DFT results

## K$_4$Cu$_3$(HAsO$_4$)$_2$(AsO$_4$)$_2$ (#14)
r2SCAN+U results
formation energy from the elements: -1.5 eV per atom

## TlPdCl$_6$ (#12)
r2SCAN+rVV10 results
formation energy from the elements: -0.7 eV per atom

## BaCuFeAmO$_5$ (#99)
r2SCAN+U results
formation energy from the elements: -2.3 eV per atom

## PaSnI$_6$ (#12)
r2SCAN+rVV10 results
formation energy from the elements: -0.9 eV per atom